formula & symmetry & case & method & remark & result \\
\hline
MgLa2SnO6 & R-3, #148 & Zr substitutional on La, 1 in 6 & DFT (PBEsol) & - & net μ_spin per cell 1 μB; largest on-site spin moment 0.306 μB \\
HfTiMoNi & P4mm & - & hybrid DFT (HSE06) & - & DOS within ~0.2 eV of E_F 0.624 states/eV per atom; average band velocity magnitude at E_F 4.528 10⁵ m/s \\
Sc2IrInO8 & Cmmm, #65 & neutral Sc-site vacancy, 24-atom cell & r2SCAN+rVV10 & doubtful: the average over energy may be far from the value at the Fermi level itself, and can even change the other way & DOS within ~0.4 eV of E_F 0.433 states/eV per atom \\
La4Cu2O & I4/mmm, #139 & (100) surface plane, 12.3 Å film & r2SCAN+rVV10 & - & surface formation energy 1.05 J/m² \\
Ti3Fe4P4 & Immm, #71 & - & PBEsol+DMFT & - & long-time d-shell moment in the paramagnet (maximum over sites) 0.229 μB; max. instantaneous d moment 1.683 μB \\
Ba2YZrO6 & C2/m & - & hybrid DFT (HSE06) & - & DOS within ~0.4 eV of E_F 0.705 states/eV per atom \\
MnNiSn & F-43m, #216 & (110) surface plane, 6.1 Å film & r2SCAN+rVV10 & - & E_vac − E_F 4.41 eV \\
AgPd5InSb & I4mm, #107 & - & DFT (r2SCAN) & - & DOS within ~0.4 eV of E_F 0.402 states/eV per atom \\
NbW4AlN6 & P3m1, #156 & - & DFT (PBEsol) & - & DOS within ~0.4 eV of E_F 0.596 states/eV per atom \\
Rb2ZnGe & Cmcm, #63 & neutral Li interstitial defect, 32-atom cell, from the pure elements & DFT (PBEsol) & - & formation energy 0.87 eV \\
Mg5Zn & P4/mmm & neutral H interstitial, 54-atom cell, Zn-rich & hybrid DFT (HSE06) & doubtful: it includes the strain energy of another functional's geometry & formation energy 0.08 eV \\
Ta12GeSe23 & P31m, #157 & - & rVV10 & - & DOS within ~0.4 eV of E_F 0.681 states/eV per atom \\
SrNi4SbAs2 & P4/mmm, #123 & - & SOGGA & - & DOS within ~0.4 eV of E_F 0.773 states/eV per atom \\
Nb12Al5SiC6 & P-62m, #189 & - & WC & - & DOS within ~0.4 eV of E_F 0.375 states/eV per atom \\
Ni2AgTe3 & P-3m1, #164 & neutral antisite Ag on the Ni sublattice (next to 6 Te), 36-atom cell & optB86b-vdW & - & DOS within ~0.4 eV of E_F 0.367 states/eV per atom \\
HfFeRhAl & - & (110) film, about 9 Å thick, with Ga for the outermost Al & hybrid DFT (HSE06) & - & computed band gap 0.00 eV \\
stannite Cu2HgGeTe4 & I-42m, #121 & (100) surface plane, 9.2 Å film & SevenNet-l3i5 (machine-learned potential) & - & surface formation energy 0.34 J/m² \\
ordered TaW0.5Mo2.5 & Fmmm, #69 & - & PET-OMat-S (machine-learned potential) & - & volume 16.4 Å3/atom \\
MgYScAl & F-43m, #216 & neutral antisite Y on the Al sublattice, 32-atom cell & hybrid DFT (HSE06) & - & DOS within ~0.4 eV of E_F 0.560 states/eV per atom \\
IrRhZnAl & F-43m, #216 & - & hybrid DFT (HSE06) & - & DOS within ~0.2 eV of E_F 0.199 states/eV per atom; average band velocity magnitude at E_F 11.42 10⁵ m/s \\
FrLiHgSe2 & I-4m2, #119 & S substitutional on Se, 1 in 10 & DFT (r2SCAN) & - & length of lattice vector a 4.427 Å; lattice parameter c 14.97 Å; ⟨d_NN⟩ (dopant site, 4-fold coordination) 2.584 Å; ΔV/V (per-atom volumes) -0.920 % \\
SrRuFeO6 & P312 & - & PBEsol+DMFT & - & long-time d-shell moment in the paramagnet (maximum over sites) 2.891 μB; max. instantaneous d moment 3.136 μB \\
Sc3C & R-3m, #166 & (11-20) surface plane, 8.2 Å film & hybrid DFT (HSE06) & - & E_vac − E_F 3.08 eV \\
Y5Sn3 & I4/mcm, #140 & (101) surface plane, 10.8 Å film & DFT (LDA) & - & DOS within ~0.2 eV of E_F 1.129 states/eV per atom \\